Computed values

MACE-MPA-0 (machine-learned potential) predicts that Ta substituting for Hf in HfNb2Mo (space group F-43m) (1 in 8) has a substitution energy of -0.34 eV.
WC gives a Cd1 Pb2 Se1 Te2(11-20) slab (space group P3m1, #156) (slab thickness = 6.6 Å) an IP of 4.80 eV.
LDA gives Ca6 Ni1 Sb2 (space group P-62m, #189) an electronic DOS in a window of about ±0.2 eV centered on the Fermi energy of 0.713 states/eV per atom.
HSE12s gives Nb3PdS6 (space group R-3) an electronic DOS in a window of about ±0.2 eV centered on the Fermi energy of 0.619 states/eV per atom.
rVV10 gives Ag1 Cu1 S6 (space group C2/m, #12) an electronic DOS in a window of about ±0.2 eV centered on the Fermi energy of 0.357 states/eV per atom.
r2SCAN+rVV10 predicts that VReMoO8 (space group P3m1) has an electronic DOS in a window of about ±0.4 eV centered on the Fermi energy of 0.222 states/eV per atom, a spin polarisation near the Fermi level of 97.90 %, a largest atomic spin magnetic moment of 1.610 μ_B and a mixing enthalpy with respect to P-3m1 VMo2O8 and P-3m1 VRe2O8 of -8.861 meV per atom.
HSE06 gives sulfur replacing selenium in La2 Pt1 Se1 (space group R-3m, #166) (substituted fraction x = 1/7) a substitution energy of -0.10 eV.
r2SCAN gives Au substituting for Cd in CdSiP2 (space group I-42d) (1 in 10) a substitution energy of 1.07 eV.
PBEsol predicts that LaHfSbO6 (space group P312) (remark: doubtful: two programs disagree under PBEsol) has a m_h* (harmonic average over directions) of 4.844 m_e.
r2SCAN gives palladium replacing copper in Ag1 Cu1 In4 (space group Cccm, #66) (substituted fraction x = 1/6) a cell length a of 5.500 Å, a lattice parameter b of 9.591 Å, a c-axis lattice parameter of 9.567 Å, a doped-site bond distance d_avg, averaged over the 10 nearest neighbours of 2.862 Å and a relative change in mean atomic volume of 0.343 %.
SCAN+rVV10 gives tellurium replacing boron (site 1 of 2) in Al1 As5 B2 Ga2 (space group Cm, #8) (substituted fraction x = 1/12) a calculated maximum gap around the Fermi energy of 0.300 eV and a calculated energy separation between the highest filled and lowest empty states of 0.000 eV.
HSE06 gives a C1 Ge4 Sn3(11-20) slab (space group P3m1, #156) (slab thickness = 4.0 Å) an E_vac − E_F of 4.50 eV.
MACE-MPA-0 (machine-learned potential) predicts that Sc substituting for Hf (site 2 of 2) in Hf3Pd4Bi2Sb2 (space group Fmm2) (1 in 9) has a substitution energy of -0.89 eV.
HSE06 gives a Cd1 Te1(010) slab (space group Pnma, #62) (slab thickness = 9.5 Å) an IP of 5.63 eV. Experimentally, Cd1 Te1 (phase not stated) has an ionisation energy of 5.78 eV (photothreshold).
r2SCAN+SOC predicts that the (110) surface of RuPdGa2 (space group P4/mmm) (4.3 Å film) has an E_vac − E_F of 4.80 eV.
r2SCAN predicts that Al1 C1 Ga6 N6 (space group C2, #5) (pair in the middle configuration) (remark: doubtful) has a pair association energy (negative favors association) of -0.040 eV.
PET-MAD-S 1.6 (machine-learned potential) predicts that Ti6RuCu5 (space group Cmm2) has a formation energy of -0.16 eV atom⁻¹.
PBEsol predicts that a La1 Pd1 Sn2(100) slab (space group Cmcm, #63) (slab thickness = 9.0 Å) has an E_vac − E_F of 3.74 eV.
r2SCAN+rVV10 predicts that a Ca2 Sr1 Zn3(101) slab (space group P4/mmm, #123) (slab thickness = 10.5 Å) has an E_vac − E_F of 2.99 eV.
HSE06 predicts that chlorine replacing selenium (site 3 of 3) in Ga1 In6 Se3 Te4 (space group Cm, #8) (substituted fraction x = 1/9) has an electronic DOS in a window of about ±0.4 eV centered on the Fermi energy of 0.304 states/eV per atom.
rev-vdW-DF2 predicts that S1 Si1 Te1 (space group C2, #5) (remark: doubtful: the cell and its end members may not have kept one structure) has a mixing enthalpy with respect to Ibam SiS2 and Ibam SiTe2 of 34.01 meV per atom.
PET-OMat-S (machine-learned potential) gives Ag2 Al5 Cu5 (space group P3m1, #156) a formation energy of -0.03 eV atom⁻¹.
r2SCAN gives a neutral missing copper atom in Bi2 Cu1 Fe1 O6 (space group R3, #146) (40 atoms/cell) (remark: not the ground state; doubtful) a net spin magnetisation per cell of 11 μ_B and a largest atomic spin magnetic moment of 3.655 μ_B.
HSE06 gives Cl6 Ir1 Li1 Na2 (space group R3, #146) a calculated maximum gap around the Fermi energy of 3.897 eV and a calculated energy separation between the highest filled and lowest empty states of 3.897 eV.
GFN1-xTB (tight binding) predicts that a neutral missing silicon atom (site 1 of 5) in ordered Si0.5Ge0.5 (space group Pmm2, #25) (64 atoms/cell) (remark: doubtful: a label or description may not fit the structure that was computed) has a calculated energy separation between the highest filled and lowest empty states of 0.000 eV.
rev-vdW-DF2 gives zirconium replacing niobium in Ir1 Nb1 Sr1 (space group P4/nmm, #129) (substituted fraction x = 1/8) an electronic DOS in a window of about ±0.4 eV centered on the Fermi energy of 0.816 states/eV per atom.
r2SCAN gives neutral titanium on the silicon site in N2 Si1 Ti4 (space group Cmcm, #63) (42 atoms/cell) a mean radial displacement of the defect's first coordination shell (positive outward) of 0.029 Å and a displacement d_max of the most displaced host atom of 0.094 Å.
r2SCAN gives zirconium replacing hafnium (14-fold site) in Al2 Cu3 Hf2 Ni1 (space group P3m1, #156) (substituted fraction x = 1/8) a cell length a of 4.156 Å, a c-axis lattice parameter of 7.915 Å, a doped-site bond distance d_avg, averaged over the 14 nearest neighbours of 2.891 Å and a relative change in mean atomic volume of 0.262 %.
PET-OMat-S (machine-learned potential) gives CrIr2Zn (space group P4/mmm) a bulk modulus B_0 of 230 GPa.
r2SCAN predicts that CaNiCN (space group P4/nmm) has a formation energy of -0.61 eV atom⁻¹.
BLYP predicts that an ordered Ge0.4Si0.6(001) slab (space group C2/c, #15) (H-capped slab of thickness 15.5 Å) has an IP of 5.53 eV.
HSE12s gives carbon replacing oxygen (next to 1 Ta) in Ba4 Ca1 O12 Ta3 (space group Im-3m, #229) (x_C = 8.33%) an electronic DOS in a window of about ±0.4 eV centered on the Fermi energy of 0.125 states/eV per atom.